DFT results

When a (010)-oriented Mo3TaTi2 surface in Cmmm (4.6 Å thin film) is calculated with EAM (force field), the surface energy is 1.9 J/m2.
We ran MACE-MPA-0 (machine-learned potential) on FeCo2Si in Fm-3m and found that its volume is 11 Å³/atom.